Crystal	Symmetry	Case	Functional	Remark	Critical true stress σ$_c$ (phonon instability occurs first) [GPa]	Relative elongation ΔL/L$_0$ at the first loss of stability [%]
MoSi$_2$	P6$_2$22	C40 phase, under uniaxial tensile stress along [0001]	r²SCAN	not checked against measurements; treated as a metal, though r2SCAN gives it a small gap; approximate; only a few wavevectors were tested	31.0	14.9
IrO$_2$	P4$_2$/mnm	rutile type, tensile loading in the [001] direction, transverse and shear stresses relaxed	r²SCAN	not checked against measurements; run without spin, though a magnetic state lies lower at the highest stress; approximate; only a few wavevectors were tested	62.6	14.0